Computed values

formula, space group, system, theory, remark, result
B2 iron rhodium, -, "iridium substitutional on rhodium, 1 in 16", PBEsol, -, density of states N(E) averaged over approximately E_F ± 0.4 eV 1.106 states/eV per atom; spin polarization around the Fermi energy -58.27 %; total magnetic moment per cell 66.93 μB; maximum atom-resolved spin moment 3.128 μB
magnesium metagermanate (MgGeO₃), "C2/m, no. 12", "(100)-oriented surface, 18.5 Å film", r2SCAN, -, E_vac − E_CBM 4.9 eV
BiCl, C2/m, "neutral Bi vacancy (5-fold site), 24-atom cell", rVV10, -, computed largest eigenvalue gap in the neighborhood of the Fermi level 0.427 eV; computed energy separation between the highest filled and lowest empty states 0.000 eV
Al₃CuTi, "P3m1, no. 156", -, PBEsol, -, density of states N(E) averaged over approximately E_F ± 0.2 eV 0.607 states/eV per atom
MoS₄Sn, "P6̄m2, no. 187", "hafnium substitutional on tin, under -2% of biaxial strain in the (0001) plane, 1 in 4", vdW-DF-cx, -, computed energy separation between the highest filled and lowest empty states 0.000 eV
Al₆As₂PSb₃, "Cm, no. 8", -, PBE, -, CBM effective mass 0.11 mₑ
ordered Ga₀.₈Al₀.₂N (100), "I4̄, no. 82", 7.1 Å film, PBEsol, -, average nearest-neighbor distance 1.867 angstrom; geometric slab thickness excluding atomic radii 6.547 angstrom; shortest interatomic contact 1.801 angstrom
Al₃As₃InSb, "Cm, no. 8", -, PBEsol, -, incompressibility 62 GPa
BaO₆RuSrTi, "P4mm, no. 99", -, r2SCAN, -, density of states N(E) averaged over approximately E_F ± 0.4 eV 0.161 states/eV per atom; spin polarization around the Fermi energy -61.66 %; maximum atom-resolved spin moment 1.434 μB
Fe₃Ni₂ (110), "C2/m, no. 12", 11.2 Å film, PBE, -, magnetic moment 1.8 μB/atom
Bi₃SbSeTe₅, "Cm, no. 8", "sheet, 1 layer", LDA, doubtful, ionisation energy 5.6 eV
matlockite-type barium hydride chloride, -, -, HSE06, -, computed minimum direct band gap 4.605 eV